First-principles data

| Formula | Space group | Functional | Remark | Calculated band gap [eV] |
|---|---|---|---|---|
| Cs2AgAuCl5F | Fmm2 | HSE06 | doubtful: two programs disagree under PBEsol | 2.1 |